Simulation summary

transition-state theory on r2SCAN+rVV10 (no better than guessing on published processes) predicts that the initial uptake of tetrakis(dimethylamido)zirconium after the inhibitor bis(dimethylamino)dimethylsilane (100 Pa; a layer with a one-molecule gap in each cell wherever it stays) on bare Cu(111) versus hydroxylated monoclinic ZrO2(-111), with 4.5 bridging OH per nm² (precursor at 10 Pa) (remark: this method missed its lab check on sticking probabilities; first steps on ideal surfaces, not a film's selectivity; this approach missed its lab check on selectivity; uptake on Cu(111) may be too high) has a decadic logarithm of the uptake rate ratio r(Cu(111))/r(ZrO2) at 150 °C of 0.0 and a decadic logarithm of the uptake rate ratio r(Cu(111))/r(ZrO2) at 250 °C of 0.0.